Crystal & Space group & Case & Theory & Result & lab value \\
\hline
Li$_{2}$GaAlS$_{4}$ & I$\bar{4}$ & - & HSE06 & computed band gap E$_{g}$ 4.59 eV & - \\
MnNi7 & Fm-3m & - & r2SCAN+DMFT at 600 K with a fixed double counting & resistivity change with the assumed scattering rate scaled by 0.1 40 %; κ$_{e}$(600 K) from paramagnetic DMFT 40.8 W m-1 K-1 & - \\
Cu2TeSe3 & Cc & - & r2SCAN+rVV10 & net magnetic moment μ 0.00 Bohr magnetons per atom & - \\
Zr3GaN & Cmcm & - & linear response in r2SCAN & λ 0.40 & - \\
CaFe3Al9 & C2/m & compare: mixture & RPBE against the same mixture relaxed again & RPBE formation energy with respect to the mixture of competing phases 18 meV per atom & - \\
CdWN$_{2}$ & P6$_{3}$/mmc & - & HSE06 & computed band gap E$_{g}$ 0.00 eV & - \\
Sr$_{3}$P$_{2}$O$_{2}$S$_{6}$ & P$\bar{3}$ & - & a calculation of effective masses (r2SCAN on HSE06's structure, without spin-orbit coupling) & conduction-band density of states effective mass 1.94 m_0; DOS effective mass m$_{d}$* for holes 6.17 m_0; average hole effective mass 1.99 m_0; smallest vertical gap to the next band up among states near the conduction band edge 0.52 eV; minimum directional electron effective mass 1.50 m_0; heaviest principal electron mass 2.28 m_0 & - \\
CrNiAs & P$\bar{6}$2m & - & r2SCAN & E$_{form}$ -0.34 eV/atom & - \\
Cd$_{3}$BeS$_{4}$ & Pmn2$_{1}$ & - & r2SCAN & computed band gap E$_{g}$ 2.19 eV & - \\
α-cristobalite GeO2 & P41212 & - & r2SCAN & computed Kane energy E$_{P}$ of the lowest direct interband transition 0.00 eV & - \\
mullite-type Al$_{5}$O$_{6}$(BO$_{3}$) & - & - & r2SCAN & mass density 2.94 g/cm^3; energy above the lowest-energy combination of other phases -2 meV per atom; cohesion energy 6.51 eV/atom & density = 2.92 g/cm³ (ceramic, 99% dense) \\
NaLiS & P4/nmm & - & BSE on r2SCAN & X-ray linear dichroism (XLD) at the sulfur K edge 0.08 Mb; Bethe-Salpeter exciton binding energy E$_{b}$ of the first S 1s absorption peak -0.2 eV & - \\
SrAlSiN$_{3}$ & Cc & - & r2SCAN & volume 12.2 Å^3/atom & - \\
TlBSe3 & Cc & - & r2SCAN+rVV10 & net magnetic moment μ 0.00 Bohr magnetons per atom & - \\
Ca$_{3}$CrS$_{5}$ (11$\bar{2}$0) & P6$_{3}$/mcm & - & r2SCAN & vacuum work function 3.68 eV & - \\
BaP$_{2}$ & P2$_{1}$/c & - & strained cells' levels (r2SCAN, without spin-orbit coupling) & conduction-band deformation potential 2.7 eV & - \\